Simulation summary

Formula; Space group; Case; Method; Remark; Result
non-crystalline In–Ga–Zn oxide with [In]:[Ga]:[Zn] = 10:1:1; -; O atom (of those within 4 Å) whose 1s level changes most at an O vacancy (charge 0); LAK with a full core hole on r²SCAN geometries; "such values missed their lab check; a learned potential made the glass; some sites may ionize in a larger cell; some sites aren't minima in HSE06; some sites include a lasting rearrangement of the glass"; "center of gravity of the O K-edge absorption from 528 to 548 eV (mean of the 6 sites coordinated to 3 In, 1 eV broadening, energy scale calibrated to the measured ZnO peak) 538.10 eV; center of gravity of the O K-edge absorption from 528 to 548 eV (mean of the 8 sites coordinated to 4 In, 1 eV broadening, energy scale calibrated to the measured ZnO peak) 538.11 eV; O K-edge XANES onset energy shift with respect to the same atom in the defect-free host, 26-site average -0.41 eV; defect-induced shift of the O K-edge XAS onset for the same atom (lowest of 26 sites) -0.84 eV; maximum signed shift among 26 sites of the O K-edge NEXAFS onset from that of the same atom in the defect-free cell 0.25 eV; 1σ width of the distribution of O K-edge absorption onset shifts over 26 sites 0.25 eV"
2H-WSe2; #194; phosphorus–tantalum complex (P_{Se}–Ta_{W}), 2H phase, experimental lattice parameters, 0 charge state, Cs symmetry; r²SCAN; -; "average distance between the defect P atom and 2 neighboring W atoms 2.374 Å; net μ_spin 0 μB"